{"compound": "additional Si adatom on Ru(0001) already carrying 15.7 Si atoms/nm²", "system": "1.02 nm² surface supercell", "method": "RPBE//rev-vdW-DF2", "remark": "the same calculation in rev-vdW-DF2 missed its lab check on clean surfaces; the layer is metastable", "E_form using SiH4 gas and H2 gas as references [eV]": -0.24, "ΔE_ads relative to the clean surface (positive = weaker adsorption) [eV]": 0.61}
{"compound": "neutral Mg atom interacting with a neutral Re atom in vacuum", "system": "lowest-lying state found, central collision (b = 0), energy in the centre-of-mass frame", "method": "scalar-relativistic r2SCAN", "remark": "not checked against measurements; lacks spin-orbit coupling, which matters here", "distance of closest approach r0 at E = 1 eV [Å]": 2.124, "distance of closest approach r0 at E = 3 eV [Å]": 1.905, "distance of closest approach r0 at E = 10 eV [Å]": 1.592, "distance of closest approach r0 at E = 30 eV [Å]": 1.307, "distance of closest approach r0 at E = 100 eV [Å]": 1.020}
{"compound": "anatase TiO2 with 1 Si for Ti in 8 formula units", "system": "stress-free, space group P-42m, the ideal anatase cell's axes a ≤ b", "method": "PBEsol", "remark": "not checked against measurements", "lattice parameter a [Å]": 3.728, "lattice constant b [Å]": 3.728, "unit-cell edge length c [Å]": 9.486, "unit-cell volume per formula unit (V/Z) [Å³]": 32.97}
{"compound": "MoP", "space_group": "P-6m2", "method": "r2SCAN + SOC + Boltzmann transport", "remark": "the same calculation in r2SCAN missed its lab check", "a-axis phonon-limited resistivity at 673 K [uOhm cm]": 31.3, "ρc(673 K), phonon-limited [uOhm cm]": 23.7, "average electrical resistivity over crystal directions at 673 K, phonon scattering only [uOhm cm]": 28.3}
{"compound": "H-terminated Si0.5Ge0.5(100)-(2×1) (one H per dimer atom)", "system": "C atom (in C5H13AlO; bonded to 3 H and C; one of 2 alike) of reacted AlMe2(OiPr) (inserted into a surface Ge-Si bond), adsorption density 0.82 nm⁻²", "method": "PBEsol ΔSCF on r2SCAN+rVV10 geometries", "remark": "its lab check passed, but had no case like this; one random arrangement of the alloy; other products may be lower", "C 1s core ionization energy (relative to the vacuum level of the surface with no adsorbate, calibrated using one experimental peak) [eV]": 289.86}
{"compound": "inward migration of atomic hydrogen at the (110) surface of niobium", "system": "H coverage 1.6 atoms/nm², from the most stable subsurface site up to 2.15 Å deep to the most stable site at 2.15–4.3 Å depth, tunneling neglected", "method": "r2SCAN+rVV10 + harmonic transition-state theory on rescaled rev-vdW-DF2 geometries and vibrations", "base-10 logarithm of the rate constant in s⁻¹ at 200 °C": 11.9, "base-10 logarithm of the rate constant in s⁻¹ at 300 °C": 12.1, "base-10 logarithm of the rate constant in s⁻¹ at 400 °C": 12.3}
{"compound": "Ir", "space_group": "Fm-3m", "system": "H-O pair, with H interstitial and O substituting off-center for Ir,, 108-atom host supercell, solutes separated by 4.22 Å, no host atom adjacent to both, 6 iridium atoms around H and 3 around O", "method": "RPBE on rescaled r2SCAN geometries", "remark": "not checked against measurements; may include binding to the vacancy beside O", "E_bind (> 0 attractive, < 0 repulsive) [eV]": 0.082}
{"compound": "underdense amorphous InGaZnO4 of density 4.75 g/cm³", "system": "O atom (bonded to 1 In, 1 Ga and 1 Zn at 1.85 to 2.06 Å), no defects, quench #2", "method": "r2SCAN with semicore states", "remark": "such values missed their lab check; a learned potential made the glass", "C_Q(¹⁷O) [MHz]": 4.37}
{"compound": "substitutional N at the O site in a-InGaZnO with In:Ga:Zn = 2:1:3", "system": "fourfold-coordinated O site, originally 1.86 Å from Ga, 1.99 and 2.07 Å from two Zn, 2.24 Å from In", "method": "DD-PBE0", "remark": "a learned potential made the glass; not checked against measurements, and a related check on crystals missed; a single hole may be bound too weakly; one site in one model", "donor ionization energy (+1/0) [eV]": 1.27, "E_CBM - E(0/−1) [eV]": 1.86, "E(+1/0) - E_VBM [eV]": 1.76, "acceptor ionization energy (0/−1) [eV]": 1.17}
{"compound": "IrLaSi", "space_group": "P213", "system": "r2SCAN-relaxed structure", "method": "r2SCAN + Boltzmann transport with a constant relaxation time", "remark": "this method missed its lab check on Hall coefficients for a constant mean free path", "ordinary RH at 295 K (low-field limit, negative if electron-like) [×10⁻¹⁰ m³/C]": 8.47}
{"compound": "zinc-blende InP", "space_group": "F-43m", "system": "Cu dopant on an In site, most favourable atomic arrangement for each defect charge", "method": "r2SCAN", "acceptor ionization energy (0/−1) [eV]": 0.19, "pressure coefficient of the (0/-1) transition level relative to the valence band maximum [meV/GPa]": -1, "d[EC − ε(0/-1)]/dP [meV/GPa]": 86, "expt.": "InP (F-43m): defect level above the valence band 0.06 eV (for Cu, acceptor)"}
{"compound": "TaSi2", "space_group": "P6222", "system": "Ti diffusing interstitially", "method": "optB86b-vdW on r2SCAN geometries", "remark": "not checked against measurements", "migration energy along [001] [eV]": 0.54, "activation energy for migration in three dimensions [eV]": 0.54, "dissolution energy of Ti at the rate-limiting saddle point (reference: bulk titanium) [eV]": 4.91}